Zr$_2$CoNi [P2$_1$/m], +1% biaxial strain in the (001) plane, other dimensions held / MACE-MPA-0 (machine-learned potential) / energy relative to the unstrained structure 2.881 meV per atom / mean in-plane normal stress in the tension-positive convention 2.701 GPa
K$_3$La$_3$S$_3$Te$_2$Se [Cm] / MACE-MPA-0 (machine-learned potential) / bulk modulus 29 GPa
YScB$_4$ [Pmmm], 1 + 1 superlattice / vdW-DF2 / density of states N(E) averaged over approximately E$_F$ ± 0.4 eV 0.327 states/eV per atom / G$_{VRH}$ 142.6 GPa / modulus of elasticity (Hill average) 330.8 GPa / Drude ħω_p (rms average over x, y and z) 4.559 eV / ρ$_{0λ}$ averaged over transport directions 12.85 10⁻¹⁶ Ω m² / Poisson's ratio (Voigt–Reuss–Hill average) 0.160
SrO$_2$ [C2/c], -0.75% biaxial strain in the (001) plane / HSE06 hybrid DFT / calculated minimum direct band gap 5.440 eV
HfTiCN [P2/m] / HSE06 hybrid DFT / atomic volume 10.8 Å3/atom
SrCaBiSbO$_6$ [R3] / DFT-LDA / ⟨ε$_∞$⟩ 4.973 / isotropically averaged refractive index n(λ → ∞) 2.230 / optical birefringence (extraordinary minus ordinary) -0.106
GaAlAsSb [P3m1], -2.4% biaxial strain in the (0001) plane / r2SCAN meta-GGA / lattice parameter a 4.063 angstrom / lattice parameter c 6.950 angstrom / calculated density 4.903 g/cm³ / avg. NN distance r$_{NN}$ 2.488 angstrom / shortest Sb–neighbor distance in the first coordination shell 2.564 angstrom / longest Sb bond length in the first coordination shell 2.676 angstrom
Zr$_2$CoSi$_2$ [C2/m], +0.8% uniaxial strain along [010] / r2SCAN meta-GGA (remark: without LO-TO splitting) / highest Γ-point phonon frequency 416 cm-1
ScBi$_2$SbS$_6$ [P1] / r2SCAN meta-GGA (remark: without LO-TO splitting) / highest Γ-point phonon frequency 356 cm-1
IrPdSi [F$\bar{4}$3m] / SOGGA (remark: without LO-TO splitting) / highest Γ-point phonon frequency 379 cm-1
CaB$_2$C$_2$ [I4/mcm] / SG4 / atomic volume 10.3 Å3/atom
TaRh$_2$Al [Fm$\bar{3}$m] / RPA@PBEsol (remark: doubtful: it includes the strain energy of another functional's geometry) / formation energy -0.68 eV/atom